{"formula": "chalcopyrite ZnGeAs2", "sg": "I-42d, tetragonal", "case": "Ta-for-Ge substitution (TaGe), substituted fraction x = 1/8", "xc": "r2SCAN+rVV10", "substitutional energy [eV]": 1.17}